Calculated properties

crystal	system	method	remark	result
amorphous Ta2O5 with 4.7 OH per nm²	reaction [C4H9S]* + MoO2Cl2 → Cl* + [C4H9S]MoO2Cl at a full inhibitor layer of butanethiol (bound by BuSH + OH* → C4H9S* + H2O; 3.1 per nm²), 1.27 nm² cell	rev-vdW-DF2//r2SCAN+rVV10	not checked against measurements; an unconfirmed saddle; one patch of a glass that a learned potential made; the slab has a lower form	transition-state energy (relative to the separated reactants) -0.30 eV; activation barrier (from the adsorbed state) 0.44 eV
clean (111) facet of Cu	reaction Ru(EtCp)2 → C14H17Ru* + H* (by C-H scission; Ru(EtCp)2 = bis(ethylcyclopentadienyl)ruthenium) at a full inhibitor layer of methanethiol (bound by MeSH → CH3S* + ½ H2; 6.1 per nm²), slab cell with a surface area of 1.48 nm²	optB88-vdW//r2SCAN+rVV10	not checked against measurements; an unconfirmed saddle	transition-state energy (relative to the separated reactants) 1.22 eV; activation barrier (from the adsorbed state) 2.19 eV; shift of the transition-state energy by the inhibitor (inhibited less uninhibited surface, each at its best site) 1.05 eV
clean (0001) facet of Ru	reaction Mo(cht)(CO)3 → Mo(cht)(CO)2* + CO* (Mo(cht)(CO)3 = tricarbonyl(cycloheptatriene)molybdenum), slab cell with a surface area of 1.01 nm²	rev-vdW-DF2//r2SCAN+rVV10	r2SCAN+rVV10 missed its lab check on barriers; a higher saddle may lie on the way; a lower path may exist	transition-state energy (relative to the separated reactants) -3.82 eV
clean (110) facet of Mo	reaction MoCl5 → MoCl4* + Cl* at a full inhibitor layer of trimethylamine (bound by NMe3 → C3H8N* + ½ H2; 3.3 per nm²), slab cell with a surface area of 1.54 nm²	optB88-vdW//r2SCAN+rVV10	not checked against measurements; the inhibitors move aside, over an unknown barrier	transition-state energy (relative to the separated reactants) -3.89 eV; activation barrier (from the adsorbed state) 0.03 eV; reaction energy (from the separated reactants to the adsorbed products) -4.10 eV
clean TiN (100) facet	reaction [C4H9O3P]H* + Mo(NtBu)2(NMe2)2 → [C4H9O3P]Mo(NtBu)2(NMe2)* + HNMe2 (Mo(NtBu)2(NMe2)2 = bis(tert-butylimido)bis(dimethylamido)molybdenum) at a full inhibitor layer of butylphosphonic acid (bound by BuPO3H2 → PC4H10O3* + ½ H2; 5.6 per nm²), less one molecule per cell,, slab cell with a surface area of 1.78 nm²	rev-vdW-DF2//r2SCAN+rVV10	not checked against measurements; from a constrained structure, not a true saddle	transition-state energy (relative to the separated reactants) 4.23 eV; activation barrier (from the adsorbed state) 4.88 eV
amorphous SiO₂ with 4.1 OH per 100 Å² of surface	reaction O-H* + RuO4 → O-RuO3(OH)* at a full inhibitor layer of trimethoxy(propyl)silane (bound by Si(nPr)(OMe)3 + H* → SiC5H13O2* + CH4O; 2.8 per nm²), slab cell with a surface area of 1.45 nm²	optB88-vdW//r2SCAN+rVV10	not checked against measurements; an unconfirmed saddle; one patch of a glass that a learned potential made; the slab has a lower form	transition-state energy (relative to the separated reactants) 1.51 eV; activation barrier (from the adsorbed state) 1.95 eV; shift of the transition-state energy by the inhibitor (inhibited less uninhibited surface, each at its best site) 0.98 eV
non-crystalline Si₃N₄ with 4.3 surface NH₂ and 4.3 surface NH per square nanometer	reaction N-H* + Ru(tmm)(CO)3 → N-Ru(CO)3(tmm·H)* (Ru(tmm)(CO)3 = tricarbonyl(trimethylenemethane)ruthenium) at a full inhibitor layer of butyltrihydroxysilane (bound by Si(nBu)(OH)3 + NH2* → SiC4H11O3* + NH3; 3.4 per nm²), less one molecule per cell,, slab cell with a surface area of 1.16 nm²	ωB97M-V//r2SCAN+rVV10	not checked against measurements; its edge-sharing tetrahedra may be unusually reactive; one patch of a glass that a learned potential made; the reference layer relaxed to a lower form; the slab has a lower form	transition-state energy (relative to the separated reactants) 1.33 eV; activation barrier (from the adsorbed state) 2.13 eV; shift of the transition-state energy by the inhibitor (inhibited less uninhibited surface, each at its best site) 0.78 eV; reaction energy (from the separated reactants to the adsorbed products) 0.47 eV
amorphous Al2O3 with 7.2 OH per nm²	reaction Mo(CO)6 → Mo(CO)5* + CO at a full inhibitor layer of butylamine (bound by BuNH2 + OH* → C4H10N* + H2O; 3.6 per nm²), 1.11 nm² cell	ωB97M-V//r2SCAN+rVV10	not checked against measurements; an unconfirmed saddle; one patch of a glass that a learned potential made; the slab has a lower form	transition-state energy (relative to the separated reactants) 0.72 eV; activation barrier (from the adsorbed state) 1.34 eV
clean (110) facet of W	reaction Ru(EtCp)2 → C14H17Ru* + H* (by C-H scission; Ru(EtCp)2 = bis(ethylcyclopentadienyl)ruthenium) at a full inhibitor layer of pyridine (bound by pyridine → C5H4N* + ½ H2; 4.7 per nm²), less one molecule per cell,, slab cell with a surface area of 1.48 nm²	rev-vdW-DF2//r2SCAN+rVV10	not checked against measurements; the inhibitors move aside, over an unknown barrier	transition-state energy (relative to the separated reactants) 0.34 eV; activation barrier (from the adsorbed state) 1.43 eV; shift of the transition-state energy by the inhibitor (inhibited less uninhibited surface, each at its best site) 3.80 eV; reaction energy (from the separated reactants to the adsorbed products) -0.34 eV
amorphous SiBCN containing 8 atomic percent hydrogen (modeled as Si₂₈B₂₄N₅₄C₈H₁₀)	reaction Si-C + H2O → Si-OH + H-C of one molecule with one Si-C bond, 1.93 Å bond selected for a low-energy activated complex, first shell of 3 N and 1 C for the attacked Si, 2 B and 2 Si for the leaving C, Si–C–neighbor angles 95°, 112°, 129°	r2SCAN+rVV10	barely checked against measurements; the glass is a bond-switching model; other bonds change too; this glass's gap and easiest reactions may be those of defects; probably about 0.2 eV too low, to judge by coupled cluster on molecules; a higher saddle may lie on the way	transition-state energy (relative to the free gas and the empty glass) -0.36 eV; activation barrier (from the molecule's lowest state beside the bond) 0.37 eV
a-Si₂N₂O	reaction Si-O + HBr → Si-Br + H-O of one molecule with one Si-O bond, for one representative 1.63 Å Si–O bond, attacked Si coordinated by 2 O and 2 N, leaving O by 2 Si, Si–O–Si angle 135°	PBE0-D3(BJ) on r2SCAN+rVV10 geometries	barely checked against measurements; a learned potential made the glass; probably about 0.2 eV too low, to judge by coupled cluster on molecules; the highest of 2 saddles	transition-state energy (relative to the free gas and the empty glass) 3.31 eV; activation barrier (from the molecule's lowest state beside the bond) 0.34 eV
amorphous SiO₂ with one OH group per six Si atoms (Si₃₆O₇₅H₆ model)	reaction Si-O + HF → Si-F + H-O of one molecule with one Si-O bond, for one representative 1.62 Å Si–O bond, attacked Si coordinated by 4 O, leaving O by 2 Si, Si–O–Si angle 131°	r2SCAN on r2SCAN+rVV10 geometries	barely checked against measurements; the glass is a bond-switching model; probably about 0.2 eV too low, to judge by coupled cluster on molecules; the attacked bond doesn't fully break	transition-state energy (relative to the free gas and the empty glass) 1.06 eV; activation barrier (from the molecule's lowest state beside the bond) 0.73 eV
amorphous HfO₂ with 6.7 OH per 100 Å² of surface	reaction O-H* + Hf(NMe2)4 → O-Hf(NMe2)3* + HNMe2 (Hf(NMe2)4 = tetrakis(dimethylamido)hafnium) at a full inhibitor layer of trimethoxy(phenyl)silane (bound by SiPh(OMe)3 + H* → SiC8H11O2* + CH4O; 2.5 per nm²), less one molecule per cell,, slab cell with a surface area of 1.19 nm²	HSE06-D3(BJ)//r2SCAN+rVV10	not checked against measurements; a higher saddle may lie on the way; a surface atom is drawn up, over an unknown barrier; an unconfirmed saddle; one patch of a glass that a learned potential made; the reference layer relaxed to a lower form	transition-state energy (relative to the separated reactants) 0.06 eV; activation barrier (from the adsorbed state) 1.11 eV; shift of the transition-state energy by the inhibitor (inhibited less uninhibited surface, each at its best site) 2.11 eV
amorphous MoO₃ with 4.1 OH/nm² (model of the native oxide on Mo)	reaction O-H* + MoO2Cl2 → O-MoO2Cl* + HCl at a full inhibitor layer of aniline (bound by aniline + OH* → C6H6N* + H2O; 2.7 per nm²), slab cell with a surface area of 1.46 nm²	HSE06-D3(BJ)//r2SCAN+rVV10	not checked against measurements; from a constrained structure, not a true saddle; one patch of a glass that a learned potential made	transition-state energy (relative to the separated reactants) -0.01 eV; activation barrier (from the adsorbed state) 0.86 eV; shift of the transition-state energy by the inhibitor (inhibited less uninhibited surface, each at its best site) -0.26 eV
clean (111) facet of Pt	reaction Ru(tmm)(CO)3 → C7H5O3Ru* + H* (by C-H scission; Ru(tmm)(CO)3 = tricarbonyl(trimethylenemethane)ruthenium) at a full inhibitor layer of ethanol (bound by EtOH → C2H5O* + ½ H2; 4.2 per nm²), slab cell with a surface area of 1.67 nm²	optB88-vdW//r2SCAN+rVV10	not checked against measurements; the reference layer relaxed to a lower form	transition-state energy (relative to the separated reactants) 1.43 eV; activation barrier (from the adsorbed state) 2.02 eV; shift of the transition-state energy by the inhibitor (inhibited less uninhibited surface, each at its best site) 3.64 eV; reaction energy (from the separated reactants to the adsorbed products) 1.00 eV
amorphous SiCN:H with a hydrogen content of 39 at.% (simulation cell Si₃₆N₂₂C₂₈H₅₄)	reaction Si-N + H2S → Si-SH + H-N of one molecule with one Si-N bond, one site selected for a low-lying product, d(Si–N) = 1.79 Å, ∠Si–N–Si = 112° and 127° involving this bond, attacked Si with 4 N neighbors, leaving N with 3 Si	r2SCAN on r2SCAN+rVV10 geometries	barely checked against measurements; the glass is a bond-switching model; probably about 0.2 eV too low, to judge by coupled cluster on molecules	transition-state energy (relative to the free gas and the empty glass) 4.34 eV; activation barrier (from the molecule's lowest state beside the bond) 4.46 eV
a-Y₂Si₂O₇	reaction Si-O + H2O → Si-OH + H-O of one molecule with one Si-O bond, search over bonds of this kind, lowest result	r2SCAN+rVV10	barely checked against measurements; a learned potential made the glass; probably about 0.2 eV too low, to judge by coupled cluster on molecules; the search is unsure in glasses with a metal; the molecule may have easier ways to react; the attacked bond doesn't fully break; includes a lasting rearrangement of the glass; a higher saddle may lie on the way	transition-state energy (relative to the free gas and the empty glass) -0.06 eV
a-Al₂SiO₅	reaction Al-O + H2O → Al-OH + H-O of one molecule with one Al-O bond, scission of a representative 1.81 Å bond, with 4 O around the attacked aluminum and 3 Al around the leaving oxygen, whose other bonds lie 110° and 115° from it	r2SCAN on r2SCAN+rVV10 geometries	barely checked against measurements; a learned potential made the glass; other bonds change too; probably about 0.2 eV too low, to judge by coupled cluster on molecules; the search is unsure in glasses with a metal; the attacked bond doesn't fully break	transition-state energy (relative to the free gas and the empty glass) 1.83 eV
wurtzite CoO(0001) with 5.7 bridging OH per nm² (a model of native cobalt oxide)	reaction O-H* + MoOF4 → O-MoF4(OH)*, slab cell with a surface area of 1.40 nm²	r2SCAN+rVV10	this method missed its lab check on barriers; a higher saddle may lie on the way; other bonds change too	transition-state energy (relative to the separated reactants) -1.99 eV
amorphous Si₄₄O₆₆ (SiOₓ, x = 1.5)	reaction Si-Si + H2O → Si-OH + H-Si of one molecule with one Si-Si bond, at one 2.42 Å bond picked for a low transition state and for a low product, with the attacked Si bonded to 2 O and 2 Si, and the leaving Si to 2 O and 2 Si at angles of 102°, 111° and 117° to the bond	PBE0-D3(BJ) on r2SCAN+rVV10 geometries	barely checked against measurements; the glass is a bond-switching model; probably about 0.2 eV too low, to judge by coupled cluster on molecules	transition-state energy (relative to the free gas and the empty glass) 1.21 eV; activation barrier (from the molecule's lowest state beside the bond) 1.46 eV
amorphous TiO₂ with 4.1 OH per 100 Å² of surface	reaction O-H* + Ru(tmm)(CO)3 → O-Ru(CO)3(tmm·H)* (Ru(tmm)(CO)3 = tricarbonyl(trimethylenemethane)ruthenium) at a full inhibitor layer of (dimethylamino)trimethylsilane (bound by SiMe3(NMe2) + H* → SiC3H9* + C2H7N; 3.4 per nm²), less one molecule per cell,, slab cell with a surface area of 1.46 nm²	ωB97M-V//r2SCAN+rVV10	not checked against measurements; one patch of a glass that a learned potential made	transition-state energy (relative to the separated reactants) 0.29 eV; activation barrier (from the adsorbed state) 0.94 eV; reaction energy (from the separated reactants to the adsorbed products) -0.96 eV
BPSG oxide with atomic ratios B/Si = 3/14 and P/Si = 2/14 (simulation cell Si₂₈B₆P₄O₇₅)	reaction P-O + HF → P-F + H-O of one molecule with one P-O bond, at one 1.57 Å bond picked for a low transition state and for a low product, with the attacked P bonded to 4 O, and the leaving O to 1 P and 1 Si at an angle of 151° to the bond	PBE0-D3(BJ) on r2SCAN+rVV10 geometries	barely checked against measurements; the glass is a bond-switching model; other bonds change too; probably about 0.2 eV too low, to judge by coupled cluster on molecules; the highest of 2 saddles; the H passes by way of another atom; a higher saddle may lie on the way	transition-state energy (relative to the free gas and the empty glass) 0.50 eV; activation barrier (from the molecule's lowest state beside the bond) 1.10 eV
hydroxylated (1̄11) surface of monoclinic ZrO₂, with 4.5 bridging OH groups per nm²	reaction O-H* + Ru(EtCp)2 → O-Ru(EtCp)* + EtCpH (Ru(EtCp)2 = bis(ethylcyclopentadienyl)ruthenium) at a full inhibitor layer of trimethoxy(propyl)silane (bound by Si(nPr)(OMe)3 + H* → SiC5H13O2* + CH4O; 2.3 per nm²), slab cell with a surface area of 1.33 nm²	optB88-vdW//r2SCAN+rVV10	not checked against measurements; from a constrained structure, not a true saddle	transition-state energy (relative to the separated reactants) 3.89 eV; activation barrier (from the adsorbed state) 4.71 eV; shift of the transition-state energy by the inhibitor (inhibited less uninhibited surface, each at its best site) 3.36 eV
bare Co(0001)	reaction C6H17N2Si* + H2 → SiMe2(NMe2)2 + H* at a full inhibitor layer of bis(dimethylamino)dimethylsilane (bound by SiMe2(NMe2)2 → SiC6H17N2* + ½ H2; 0.7 per nm²), 1.47 nm² cell	rev-vdW-DF2//r2SCAN+rVV10	r2SCAN+rVV10 missed its lab check on layers' densities and losses; a higher saddle may lie on the way	transition-state energy (relative to the separated reactants) 0.34 eV
native copper oxide modeled as Cu₂O(100) with 5.6 bridging OH nm⁻²	reaction Mo(C6H6)2 → C12H11Mo* + H* (by C-H scission), slab cell with a surface area of 1.43 nm²	r2SCAN+rVV10	this method missed its lab check on barriers; a lower path may exist; a structure isn't fully relaxed	transition-state energy (relative to the separated reactants) 0.67 eV